crystal & space group & functional & CB-edge spin splitting Δ$_{c}$ from HSE06 [meV] & bandgap calculated using HSE06 with SOC [eV] & VB-edge spin splitting Δ$_{v}$ from HSE06 [meV] & HSE06 lowest direct band gap minus fundamental band gap, both including spin–orbit coupling [eV] & ΔE$_{valley}$ (VBM, HSE06) [meV] \\
\hline
LiMoN2H3 & P-6m2 & HSE06 with spin-orbit coupling & 17 & 2.28 & 177 & 0.00 & 177 \\